Calculations on an O atom (bonded to 2 In and 1 Zn; 3.46 Å from the defect) at an O vacancy (charge +2; the missing O was bonded to 2 Ga and 1 Zn; nearest metals Zn at 2.3 Å, Ga at 2.5 Å, Ga at 2.7 Å, In at 3.3 Å and Ga at 3.8 Å) in amorphous InGaZnO<sub>4</sub> with a low mass density of 5.24 g cm⁻³ with r2SCAN meta-GGA (remark: not checked against measurements; a learned potential made the glass; includes a lasting rearrangement of the glass; without the cell's charged background, about 0.2 eV higher per unit of positive charge; with the core hole its sign may differ) yield an initial-state O 1s binding-energy shift (relative to its element's mean in the defect-free film) of -0.20 eV and an initial-state O 1s binding-energy shift (relative to the same atom without the defect) of 0.42 eV.